Compound & Case & Method & Remark & Quadrupole coupling C_Q of ¹⁷O [MHz] \\
\hline
reduced-density amorphous InGaZnO$_4$ (ρ = 5.24 g cm⁻³) & O atom (bonded to 2 In and 1 Ga; 2.98 Å from the defect) at an O vacancy holding one H (charge +1; as H on metal; the missing O was bonded to 2 In and 2 Zn; nearest metals In at 2.2 Å, Zn at 2.3 Å, Zn at 3.2 Å, In at 3.3 Å and Ga at 3.5 Å) & LAK on r²SCAN geometries & such values missed their lab check; a learned potential made the glass; includes a lasting rearrangement of the glass & 4.98 \\